First-principles data

compound & space group & method & cell volume per atom [Å³ per atom] \\
\hline
As2 Be1 Pb1 & R3m, rhombohedral & PET-MAD-S 1.6 (machine-learned potential) & 24 \\